Relaxed structures from a DFT study of O on C's site at the Si core of the 90° Shockley partial in SiC (F-43m)

They can include metastable forms and reference structures, such as a clean host or a free molecule. Learned potentials proposed many of the starting structures, and made any amorphous part.

The defect in the dipole's cell (C287OSi288), relaxed in r2SCAN:
576
Lattice="15.0888 -15.1411 0.0158 16.9147 15.1411 -0.0209 0 0 12.3218" pbc="T T T"
C 12.052 -10.409 0.01
Si 13.836 -9.775 0.009
C 8.435 -7.866 0.012
C 13.822 -7.88 0.006
Si 15.609 -7.255 0.005
C 15.646 -5.365 0.005
C 20.926 -5.386 0.005
Si 22.698 -4.789 0.022
Si 6.587 -4.695 0.009
Si 17.434 -4.737 0.003
C 22.752 -2.903 0.024
C 27.837 -2.915 0.008
C 12.218 -2.813 0.005
C 17.545 -2.848 0.001
Si 2.836 -2.202 0.026
Si 14.049 -2.193 0.006
C 2.614 -0.314 0.03
C 14.314 -0.31 0.007
Si 0.807 0.322 0.003
Si 6.068 0.344 0.006
C 16.288 2.212 -0.001
C 27.266 2.163 0.006
Si 18.086 2.841 -0.005
Si 29.042 2.835 -0.006
Si 12.832 2.901 -0.001
C 18.154 4.732 0.001
C 23.549 4.684 0.029
C 12.868 4.767 0.005
Si 25.348 5.339 0.003
Si 14.629 5.377 0.003
Si 19.949 5.351 0.005
C 9.337 7.241 -0.002
C 19.959 7.25 0.002
C 14.63 7.255 0.007
Si 11.1 7.852 0.02
Si 16.391 7.885 0.001
Si 21.747 7.882 0.008
C 11.075 9.715 0.048
C 16.348 9.772 -0.002
C 21.717 9.785 -0.004
Si 12.819 10.356 0.006
Si 18.107 10.404 -0.002
C 18.003 12.294 -0.007
Si 14.46 12.909 -0.015
Si 10.932 0.505 0.132
Si 23.545 2.757 0.066
Si 24.52 -2.323 0.17
C 25.055 -0.498 0.605
Si 8.825 0.504 1.163
C 26.588 -0.49 1.316
C 9.405 -2.726 1.442
C 13.051 -12.932 1.547
C 14.738 -10.405 1.548
C 20.034 -10.378 1.529
Si 16.508 -9.775 1.547
C 11.125 -7.876 1.545
C 16.492 -7.888 1.545
C 21.775 -7.887 1.538
Si 18.263 -7.257 1.543
Si 12.928 -7.248 1.547
C 18.294 -5.375 1.543
C 7.541 -5.288 1.543
C 12.964 -5.348 1.546
Si 20.067 -4.758 1.545
Si 14.774 -4.728 1.546
Si 9.364 -4.648 1.504
C 20.153 -2.873 1.539
C 14.891 -2.837 1.55
Si 16.706 -2.206 1.54
Si 11.347 -2.145 1.523
C 22.175 -0.383 1.489
C 16.949 -0.319 1.527
Si 18.77 0.309 1.499
Si 30.17 0.315 1.512
C 3.263 2.223 1.532
C 13.655 2.223 1.541
C 18.968 2.198 1.529
C 8.455 2.317 1.465
Si 15.431 2.85 1.54
Si 20.799 2.803 1.534
Si 4.989 2.892 1.513
Si 10.206 2.947 1.524
C 15.496 4.737 1.542
C 20.847 4.709 1.543
C 26.241 4.676 1.538
C 10.22 4.796 1.538
Si 6.699 5.396 1.506
Si 11.989 5.381 1.544
Si 17.274 5.367 1.541
C 17.285 7.258 1.541
C 22.663 7.254 1.549
Si 13.741 7.873 1.548
Si 19.064 7.888 1.541
C 13.705 9.75 1.55
C 19.031 9.786 1.536
Si 15.451 10.395 1.538
Si 20.81 10.428 1.538
C 15.358 12.281 1.527
Si 17.093 12.93 1.529
C 16.884 14.822 1.519
Si 14.814 -12.294 1.55
Si 11.13 -9.794 1.551
Si 23.544 -7.296 1.55
Si 7.539 -7.223 1.558
C 23.539 -5.447 1.559
Si 25.286 -4.838 1.625
C 3.816 -2.816 1.554
Si 21.925 -2.274 1.554
Si 26.959 -2.327 1.555
Si 5.602 -2.142 1.561
C 5.341 -0.262 1.609
C 11.767 -0.293 1.589
Si 3.483 0.34 1.562
Si 13.512 0.331 1.558
Si 26.268 2.734 1.552
Si 22.653 5.33 1.568
C 11.985 7.244 1.557
C 25.259 -2.994 1.714
C 24.386 2.11 1.656
Si 23.921 0.233 1.87
C 9.1 -0.273 2.896
Si 8.61 -2.099 3.022
C 29.273 -0.333 3.011
Si 21.345 0.267 3.019
Si 27.398 0.27 2.963
Si 7.585 2.942 3.014
C 7.581 4.797 3.042
C 15.716 -12.927 3.089
Si 17.467 -12.29 3.092
C 12.048 -10.415 3.089
C 17.397 -10.407 3.087
Si 13.834 -9.779 3.087
Si 19.153 -9.769 3.081
C 8.437 -7.874 3.096
C 13.821 -7.884 3.086
C 19.133 -7.896 3.082
Si 15.608 -7.257 3.085
Si 20.895 -7.279 3.08
Si 10.233 -7.219 3.084
C 15.647 -5.368 3.084
C 20.903 -5.421 3.084
C 10.251 -5.293 3.071
Si 22.667 -4.847 3.092
Si 12.08 -4.697 3.086
Si 17.434 -4.739 3.082
Si 6.645 -4.634 3.094
C 22.676 -3.021 3.089
C 17.544 -2.851 3.079
C 27.839 -2.902 3.102
C 12.169 -2.801 3.095
C 6.642 -2.671 3.093
Si 2.861 -2.2 3.09
Si 14.033 -2.19 3.089
Si 19.331 -2.227 3.077
C 2.625 -0.31 3.087
C 14.309 -0.306 3.11
C 19.555 -0.337 3.056
Si 0.821 0.323 3.071
Si 16.115 0.323 3.084
Si 10.875 0.351 3.09
C 11.021 2.241 3.06
C 16.293 2.212 3.077
C 21.663 2.157 3.096
C 27.242 2.17 3.065
C 5.828 2.341 3.069
Si 18.092 2.839 3.073
Si 29.031 2.825 3.06
Si 12.795 2.856 3.076
C 12.847 4.737 3.083
C 18.16 4.735 3.078
C 23.546 4.685 3.128
Si 25.35 5.336 3.087
Si 9.343 5.398 3.073
Si 14.618 5.363 3.082
Si 19.956 5.357 3.082
C 14.625 7.245 3.085
C 9.335 7.251 3.082
C 19.973 7.264 3.08
Si 11.103 7.847 3.102
Si 16.39 7.882 3.081
Si 21.766 7.905 3.085
C 11.084 9.7 3.129
C 16.351 9.77 3.077
C 21.755 9.829 3.076
Si 12.818 10.359 3.095
Si 18.114 10.406 3.074
C 18.018 12.295 3.065
Si 14.453 12.919 3.056
Si 6.023 0.492 3.219
Si 23.534 2.759 3.185
Si 24.355 -2.348 3.267
C 23.846 -0.513 3.731
Si 8.117 0.506 4.262
C 22.308 -0.503 4.405
C 26.732 -0.377 4.548
C 13.036 -12.935 4.622
Si 14.808 -12.3 4.627
C 14.734 -10.409 4.628
C 20.032 -10.374 4.632
Si 11.147 -9.772 4.63
Si 16.505 -9.777 4.627
C 11.135 -7.863 4.625
C 16.489 -7.891 4.626
C 21.776 -7.884 4.62
Si 18.26 -7.261 4.622
Si 23.544 -7.285 4.637
Si 7.538 -7.224 4.638
Si 12.934 -7.242 4.625
C 18.288 -5.381 4.623
C 23.541 -5.43 4.644
C 7.541 -5.293 4.637
C 12.97 -5.348 4.622
Si 20.061 -4.771 4.623
Si 9.362 -4.65 4.628
Si 14.777 -4.728 4.623
C 20.139 -2.896 4.621
C 3.799 -2.836 4.628
C 14.898 -2.841 4.62
C 9.399 -2.726 4.626
Si 21.908 -2.33 4.612
Si 26.953 -2.27 4.632
Si 16.708 -2.206 4.619
Si 5.567 -2.145 4.641
C 16.952 -0.32 4.618
Si 3.42 0.331 4.649
Si 13.451 0.342 4.645
Si 18.751 0.313 4.601
Si 30.148 0.312 4.57
C 3.257 2.222 4.623
C 13.646 2.225 4.619
C 18.956 2.204 4.616
C 8.444 2.318 4.551
Si 15.43 2.847 4.616
Si 20.779 2.818 4.62
Si 26.338 2.814 4.638
Si 4.985 2.898 4.624
Si 10.201 2.902 4.599
C 15.495 4.736 4.621
C 20.84 4.72 4.627
C 26.276 4.721 4.623
C 10.216 4.768 4.609
Si 22.646 5.342 4.649
Si 6.7 5.396 4.593
Si 11.983 5.371 4.626
Si 17.274 5.364 4.619
C 11.983 7.237 4.638
C 17.284 7.255 4.62
C 22.66 7.261 4.631
Si 13.741 7.867 4.627
Si 19.063 7.884 4.62
C 13.707 9.742 4.627
C 19.027 9.778 4.614
Si 15.451 10.396 4.614
Si 20.804 10.418 4.613
C 15.357 12.287 4.6
Si 17.095 12.931 4.599
C 16.884 14.824 4.583
Si 25.295 -4.826 4.683
C 25.274 -2.974 4.739
Si 11.305 -2.147 4.653
C 5.166 -0.289 4.689
C 11.592 -0.264 4.689
C 24.558 2.145 4.74
Si 24.987 0.261 4.953
C 7.838 -0.283 5.984
Si 21.517 0.258 6.048
Si 8.34 -2.129 6.133
C 19.642 -0.34 6.101
C 29.356 -0.337 6.125
Si 16.108 0.324 6.148
Si 27.564 0.267 6.081
C 21.694 2.157 6.137
Si 7.596 2.932 6.104
C 7.578 4.788 6.127
Si 9.345 5.387 6.148
Si 18.108 10.404 6.15
C 18.006 12.294 6.141
Si 14.46 12.909 6.142
C 15.708 -12.928 6.171
Si 17.46 -12.291 6.173
C 12.052 -10.409 6.171
C 17.396 -10.404 6.169
Si 13.836 -9.775 6.17
Si 19.151 -9.752 6.164
C 8.435 -7.865 6.183
C 13.822 -7.88 6.167
C 19.137 -7.877 6.164
Si 15.609 -7.255 6.166
Si 20.906 -7.26 6.162
Si 10.237 -7.224 6.168
C 15.646 -5.364 6.165
C 20.926 -5.386 6.167
C 10.261 -5.313 6.159
Si 22.698 -4.789 6.183
Si 6.588 -4.696 6.174
Si 12.091 -4.703 6.164
Si 17.434 -4.737 6.163
C 22.752 -2.902 6.185
C 27.838 -2.915 6.167
C 6.52 -2.81 6.221
C 12.219 -2.813 6.154
C 17.545 -2.848 6.16
Si 2.841 -2.202 6.162
Si 14.05 -2.192 6.158
Si 19.341 -2.224 6.152
C 2.608 -0.315 6.193
C 14.316 -0.309 6.157
Si 0.804 0.321 6.165
Si 6.062 0.341 6.19
C 5.88 2.238 6.153
C 16.289 2.213 6.157
C 27.266 2.163 6.166
C 11.086 2.355 6.151
Si 18.086 2.841 6.154
Si 23.545 2.757 6.225
Si 29.042 2.835 6.154
Si 12.836 2.904 6.16
C 18.155 4.732 6.161
C 23.549 4.685 6.189
C 12.87 4.769 6.166
Si 25.348 5.34 6.168
Si 14.63 5.379 6.163
Si 19.949 5.351 6.165
C 9.337 7.242 6.157
C 14.631 7.256 6.166
C 19.96 7.25 6.163
Si 11.1 7.853 6.18
Si 16.392 7.886 6.16
Si 21.747 7.882 6.167
C 11.075 9.716 6.207
C 16.349 9.772 6.155
C 21.718 9.786 6.159
Si 12.819 10.356 6.166
Si 24.52 -2.323 6.33
Si 10.939 0.508 6.293
C 25.055 -0.498 6.766
Si 8.856 0.529 7.331
C 26.588 -0.491 7.477
C 9.483 -2.703 7.605
C 8.468 2.334 7.622
C 13.05 -12.932 7.707
Si 14.813 -12.294 7.711
C 14.737 -10.405 7.709
C 20.033 -10.38 7.693
Si 11.13 -9.795 7.713
Si 16.507 -9.774 7.708
C 11.127 -7.877 7.708
C 16.491 -7.888 7.706
C 21.775 -7.888 7.699
Si 18.263 -7.256 7.705
Si 23.544 -7.296 7.711
Si 7.534 -7.225 7.728
Si 12.929 -7.247 7.708
C 18.293 -5.374 7.704
C 23.539 -5.447 7.72
C 7.523 -5.261 7.73
C 12.967 -5.347 7.707
Si 20.067 -4.757 7.706
Si 14.775 -4.726 7.706
Si 9.374 -4.617 7.683
C 20.152 -2.872 7.7
C 3.765 -2.834 7.704
C 14.891 -2.834 7.706
Si 21.925 -2.274 7.715
Si 26.96 -2.327 7.715
Si 5.518 -2.181 7.716
Si 16.705 -2.205 7.699
Si 11.367 -2.141 7.684
C 22.174 -0.383 7.65
C 11.797 -0.285 7.74
C 16.949 -0.318 7.685
Si 3.472 0.331 7.729
Si 13.529 0.336 7.713
Si 18.769 0.308 7.658
Si 30.167 0.315 7.672
C 3.263 2.217 7.696
C 13.665 2.229 7.7
C 18.967 2.197 7.688
Si 26.268 2.733 7.713
Si 20.798 2.801 7.694
Si 4.99 2.888 7.684
Si 15.437 2.852 7.7
Si 10.22 2.96 7.686
C 15.498 4.739 7.702
C 20.846 4.706 7.704
C 26.242 4.674 7.7
C 10.225 4.805 7.698
Si 22.652 5.324 7.727
Si 6.699 5.395 7.67
Si 11.994 5.388 7.705
Si 17.273 5.364 7.701
C 11.986 7.249 7.717
C 22.658 7.249 7.711
C 17.28 7.254 7.701
Si 13.743 7.875 7.708
Si 19.055 7.878 7.7
C 13.704 9.751 7.709
C 19.012 9.773 7.695
Si 15.45 10.395 7.696
Si 20.78 10.405 7.689
C 15.356 12.28 7.684
Si 17.09 12.929 7.682
C 16.88 14.82 7.679
Si 25.287 -4.838 7.786
C 5.334 -0.304 7.79
C 24.385 2.11 7.817
C 25.259 -2.994 7.875
Si 23.921 0.233 8.03
C 9.236 -0.148 9.054
Si 27.398 0.268 9.124
C 15.713 -12.928 9.25
C 12.049 -10.417 9.25
C 17.396 -10.409 9.248
Si 13.834 -9.779 9.248
Si 19.152 -9.769 9.242
C 13.822 -7.884 9.247
C 19.132 -7.896 9.243
Si 15.608 -7.256 9.246
Si 20.895 -7.279 9.241
Si 10.236 -7.217 9.245
C 15.647 -5.366 9.245
C 20.903 -5.421 9.246
C 10.257 -5.289 9.231
Si 12.087 -4.691 9.247
Si 17.433 -4.737 9.244
C 17.541 -2.85 9.241
Si 14.04 -2.186 9.25
Si 19.33 -2.226 9.238
Si 8.733 -1.937 9.178
C 2.611 -0.318 9.249
C 19.553 -0.337 9.217
C 29.273 -0.334 9.172
Si 0.813 0.322 9.232
Si 16.118 0.323 9.246
Si 21.344 0.267 9.18
Si 10.957 0.411 9.249
C 16.294 2.211 9.239
C 27.242 2.168 9.226
C 5.834 2.317 9.226
C 11.061 2.285 9.222
Si 18.091 2.835 9.234
Si 29.031 2.824 9.221
Si 7.59 2.936 9.177
Si 12.818 2.88 9.238
C 18.155 4.727 9.239
C 7.581 4.794 9.203
C 12.86 4.754 9.244
Si 19.947 5.342 9.243
Si 25.35 5.333 9.248
Si 9.343 5.398 9.235
Si 14.624 5.37 9.243
C 14.625 7.249 9.246
C 19.951 7.24 9.241
C 9.335 7.252 9.243
Si 16.387 7.88 9.242
Si 21.736 7.863 9.246
C 16.344 9.767 9.238
C 21.692 9.763 9.238
Si 18.101 10.398 9.235
C 17.996 12.288 9.226
Si 14.455 12.918 9.217
Si 17.466 -12.293 9.253
C 8.438 -7.874 9.257
Si 6.542 -4.753 9.256
Si 22.667 -4.848 9.253
O 6.042 -2.978 9.267
C 22.676 -3.021 9.25
C 27.84 -2.902 9.263
C 12.19 -2.797 9.254
Si 2.824 -2.209 9.251
C 14.318 -0.303 9.271
C 21.662 2.156 9.257
Si 23.534 2.757 9.346
C 23.545 4.683 9.29
Si 11.103 7.848 9.263
C 11.085 9.7 9.29
Si 12.819 10.359 9.255
Si 24.355 -2.348 9.428
Si 6.063 0.452 9.367
C 23.845 -0.513 9.892
Si 8.143 0.49 10.387
C 22.308 -0.503 10.566
C 26.732 -0.378 10.709
Si 30.147 0.312 10.732
C 8.451 2.316 10.712
C 16.882 14.823 10.746
C 13.036 -12.935 10.784
Si 14.807 -12.3 10.789
C 14.734 -10.409 10.789
C 20.033 -10.378 10.788
Si 11.148 -9.773 10.79
Si 16.505 -9.777 10.788
C 11.137 -7.864 10.783
C 16.488 -7.891 10.786
C 21.777 -7.886 10.782
Si 18.26 -7.26 10.783
Si 23.544 -7.286 10.799
Si 7.533 -7.226 10.79
Si 12.935 -7.242 10.786
C 18.288 -5.381 10.784
C 23.541 -5.431 10.806
C 7.523 -5.265 10.774
C 12.972 -5.347 10.783
Si 20.061 -4.771 10.784
Si 25.296 -4.827 10.845
Si 14.778 -4.727 10.785
Si 9.373 -4.621 10.77
C 3.737 -2.855 10.804
C 20.138 -2.896 10.781
C 14.897 -2.839 10.785
C 9.471 -2.708 10.782
Si 21.907 -2.331 10.772
Si 26.954 -2.271 10.793
Si 5.462 -2.179 10.823
Si 16.706 -2.205 10.782
Si 11.327 -2.143 10.811
C 5.171 -0.32 10.823
C 16.951 -0.32 10.783
Si 3.419 0.325 10.801
Si 13.463 0.345 10.812
Si 18.75 0.312 10.764
C 3.258 2.217 10.78
C 13.653 2.229 10.783
C 18.955 2.202 10.778
Si 15.433 2.848 10.779
Si 20.778 2.816 10.783
Si 26.338 2.812 10.798
Si 4.988 2.891 10.773
Si 10.205 2.907 10.757
C 15.495 4.736 10.783
C 20.839 4.716 10.788
C 26.277 4.718 10.783
C 10.218 4.773 10.77
Si 22.645 5.336 10.811
Si 6.701 5.393 10.754
Si 11.986 5.374 10.786
Si 17.272 5.36 10.781
C 11.983 7.239 10.8
C 17.278 7.25 10.782
C 22.655 7.255 10.791
Si 13.742 7.868 10.788
Si 19.052 7.872 10.783
C 13.706 9.743 10.789
C 19.006 9.765 10.778
Si 15.449 10.395 10.778
Si 20.772 10.395 10.784
C 15.355 12.286 10.765
Si 17.09 12.93 10.766
C 25.274 -2.974 10.901
C 11.619 -0.255 10.856
C 24.558 2.144 10.902
Si 24.987 0.26 11.115
C 7.841 -0.283 12.119
Si 8.335 -2.127 12.216
Si 21.517 0.258 12.21
Si 27.564 0.267 12.243
C 15.709 -12.928 12.331
Si 17.461 -12.291 12.332
C 17.396 -10.404 12.328
Si 19.151 -9.753 12.321
C 19.138 -7.878 12.323
Si 20.906 -7.26 12.322
Si 10.237 -7.225 12.322
C 10.261 -5.314 12.304
Si 12.091 -4.703 12.32
C 6.517 -2.808 12.274
Si 19.341 -2.224 12.314
C 19.642 -0.341 12.264
C 29.356 -0.337 12.288
Si 16.107 0.323 12.315
C 5.879 2.238 12.298
C 21.694 2.157 12.299
C 11.08 2.351 12.315
Si 7.597 2.925 12.257
C 7.579 4.784 12.289
Si 9.344 5.386 12.308
